First-principles data

- gaseous Ge(hmds)(OH), name: (bis(trimethylsilyl)amido)(hydroxo)germanium: ωB97X-D3(BJ) distance between the germanium and nitrogen atoms 1.838 angstrom, distance between the germanium and oxygen atoms 1.809 angstrom, nitrogen–germanium–oxygen angle 98 °